DFT results

## SrCa3S4 in Pm-3m
HSEsol results
calculated Eg: 3.24 eV